Calculated properties

We ran DFT (LDA) on ZnRuZr₂ (#123) and found that its mean density of states in a window of roughly ±0.2 eV centred on E_F is 0.526 states/eV per atom.

We ran WC on InZn₂AgSr (#44) and found that its mean density of states in a window of roughly ±0.2 eV centred on E_F is 0.527 states/eV per atom.

We ran DFT-PBEsol on Nb₃B₂ (#127) and found that its mean density of states in a window of roughly ±0.2 eV centred on E_F is 0.284 states/eV per atom.

We ran optB88-vdW on PtZrSe₂Te₂ (#156) (+1.5% strain applied along the [11-20] axis) and found that its mean density of states in a window of roughly ±0.2 eV centred on E_F is 0.228 states/eV per atom.